Task: estimate the PBEsol result for a (335)-oriented surface of TiN (titanium nitride) (space group #225) (unreconstructed step, vicinal (111) with Ti-terminated terraces, lowest-energy edge in PBEsol at midway chemical potentials, least-coordinated atom N (3 neighbours), 1.3 extra N atoms per period compared with bulk and terraces) (remark: not checked against measurements).
Answer: γ_surf (chemical potentials midway between the pure elements' limits) 3.4 J/m²